compound; symmetry; case; method; remark; result
SnB2O3F2; P31m; oxygen self-interstitial; r²SCAN+rVV10 with HSE06 band edges; further charges may be stable; "number of unpaired electrons in the 0 charge state 0.00; number of unpaired electrons in the -1 charge state 1; number of unpaired electrons in the -2 charge state 0.00"
BeMgSi2P4; I-4; silicon antisite on the beryllium site; r²SCAN with HSE06 band edges; further charges may be stable; "number of unpaired electrons in the +2 charge state 0.00; number of unpaired electrons in the +1 charge state 1; number of unpaired electrons in the 0 charge state 0.00"